| Crystal | Space group | Method | Mean density of states in a window of roughly ±0.2 eV centred on E_F [states/eV per atom] |
|---|---|---|---|
| HfZrAsP | P6̄m2, #187 | HSE06 hybrid DFT | 0.220 |